Within DFT-r2SCAN, B<sub>2</sub>F<sub>2</sub>O<sub>3</sub>Pb in P31m, #157 is found to have a crystallographic density D<sub>x</sub> of 6.24 g/cm3, a formation energy with respect to competing phases of -24 meV per atom and a cohesive energy of 5.78 eV atom⁻¹.
CuSeO4 in P21/m was studied in r2SCAN+rVV10, where its net magnetization equals 0.00 μB per atom.
FeKMo<sub>2</sub>O<sub>8</sub> in P-3m1, #164 was studied in DFT-r2SCAN, where its maximum magnetic moment on an individual atom equals 3.94 μ_B, its magnetic polarization J equals 0.00 T and its energy gain of the FM state over the most stable alternative spin configuration equals -4 meV per magnetic atom.
The (102) surface of MgRuSi in Pnma was studied in DFT-r2SCAN, where its E<sub>surf</sub> equals 1.56 J m-2.
Within DFT-r2SCAN, Be<sub>3</sub>KLi<sub>2</sub>P<sub>3</sub> in P6<sub>3</sub>/mmc, #194 is found to have a crystallographic density D<sub>x</sub> of 1.82 g/cm3, a formation energy with respect to competing phases of 96 meV per atom, a cohesive energy of 3.39 eV atom⁻¹ and a total DOS at the Fermi energy of 0.13 per eV per atom.
I<sub>3</sub>OTa in C2/m, #12 was studied in r2SCAN+D4, where its crystallographic density D<sub>x</sub> equals 6.01 g/cm3 and its formation energy with respect to competing phases equals 5 meV per atom.
Within DFT-PBE, Be<sub>4</sub>CdS<sub>5</sub> in I-4m2, #119 is found to have an atomic volume of 16.4 Å^3/atom.
Within DFT-PBE, GeSe<sub>2</sub>Sn in R3m, #160 is found to have an atomic volume of 25.9 Å^3/atom.
Ba<sub>4</sub>FeO<sub>8</sub>Ta in Cmmm, #65 was studied in r2SCAN+U, where its enthalpy of formation equals -2.99 eV atom⁻¹.
Within r2SCAN+rVV10, Br<sub>2</sub>LuRbSe in Pnma, #62 is found to have a calculated min. direct gap of 2.62 eV.
Be<sub>3</sub>CaGe<sub>3</sub>Sr<sub>2</sub> in P-6m2, #187 was studied in DFT-r2SCAN, where its bulk modulus equals 59 GPa.
C<sub>8</sub>F<sub>15</sub>N<sub>3</sub>Si<sub>6</sub> in P3, #143 was studied in r2SCAN+rVV10, where its crystallographic density D<sub>x</sub> equals 2.49 g/cm3, its formation energy with respect to competing phases equals 29 meV per atom and its cohesive energy equals 5.88 eV atom⁻¹.
Within DFT-r2SCAN, Ag<sub>15</sub>Gd<sub>4</sub>In<sub>5</sub> in R3m, #160 (remark: the magnetic order is undecided) is found to have a net magnetization of 1.23 μB per atom.
Within DFT-r2SCAN, ZrTaS3 in P6322 is found to have an enthalpy of formation of -1.56 eV atom⁻¹.
B<sub>4</sub>Nd<sub>2</sub>Os<sub>3</sub>Ru in C2, #5 was studied in DFT-PBE, where its enthalpy of formation equals -0.44 eV atom⁻¹.
Within DFT-r2SCAN, Li3Mn3GeAs2 in P-62m is found to have an atomic volume of 15.9 Å^3/atom.
IrLa<sub>2</sub>Si<sub>3</sub> in P6/mmm, #191 was studied in DFT-r2SCAN, where its atomic volume equals 21.7 Å^3/atom.
As<sub>2</sub>BeKPt<sub>4</sub> in P4/mmm, #123 was studied in DFT-r2SCAN, where its atomic volume equals 18.8 Å^3/atom.
Cs2WI6 in I4/mmm was studied in r2SCAN+rVV10 (remark: the magnetic order is undecided), where its net magnetization equals 0.00 μB per atom.
Within DFT-r2SCAN, Ir<sub>2</sub>La<sub>2</sub>O<sub>12</sub>Rb<sub>3</sub> in P-4m2, #115 is found to have a maximum magnetic moment on an individual atom of 0.50 μ_B, a magnetic polarization J of 0.00 T, an absolute value of the spin polarization at E<sub>F</sub> of 0.0 % and an energy gain of the FM state over the most stable alternative spin configuration of -3 meV per magnetic atom.
MnNbO<sub>6</sub>Sb in Cmmm, #65 was studied in r2SCAN+U, where its minimum of the donor d character at the valence band edge and the acceptor d character at the conduction band edge equals 54 %.
Within r2SCAN+U, Mg2Mn3O8 in R-3m is found to have an enthalpy of formation of -2.27 eV atom⁻¹.
Within r2SCANh, AlBeLi<sub>2</sub>NaS<sub>4</sub> in P2<sub>1</sub>, #4 is found to have a calculated bandgap energy of 5.07 eV.
Within r2SCAN+U, Cr<sub>2</sub>O<sub>7</sub>Zn in I-4, #82 is found to have a crystallographic density D<sub>x</sub> of 1.79 g/cm3 and a formation energy with respect to competing phases of 93 meV per atom.
full-Heusler AuBiSr<sub>2</sub> was studied in r2SCAN+rVV10, where its bulk modulus equals 41 GPa.
Within DFT-r2SCAN, CrMn<sub>2</sub>O<sub>6</sub>Sb in R3, #146 is found to have a crystallographic density D<sub>x</sub> of 5.61 g/cm3, a formation energy with respect to competing phases of 42 meV per atom and a cohesive energy of 4.92 eV atom⁻¹.
LaPtAu in P-62m was studied in r2SCAN+rVV10, where its atomic volume equals 22.3 Å^3/atom.
Cs6AuBiF in F-43m was studied in DFT-r2SCAN, where its net magnetization equals 0.11 μB per atom.
Within DFT-r2SCAN, Ge<sub>2</sub>Li<sub>2</sub>O<sub>5</sub> in Ccc2, #37 is found to have an atomic volume of 12.5 Å^3/atom.
Within G0W0 with the Bethe-Salpeter equation (from r2SCAN), B<sub>2</sub>O<sub>3</sub>-I is found to have a G0W0-BSE energy of the first direct exciton of 8.39 eV and a calculated electron–hole binding energy counted in the optical gap E<sub>opt</sub> of 2.16 eV.
Within r2SCAN+U, Ba<sub>2</sub>Co<sub>2</sub>O<sub>5</sub> in C2, #5 is found to have an enthalpy of formation of -2.05 eV atom⁻¹.
Br<sub>5</sub>Cs<sub>2</sub>ISn<sub>2</sub> in Pmc2<sub>1</sub>, #26 was studied in r2SCAN+rVV10, where its crystallographic density D<sub>x</sub> equals 4.36 g/cm3, its formation energy with respect to competing phases equals 5 meV per atom and its cohesive energy equals 3.04 eV atom⁻¹.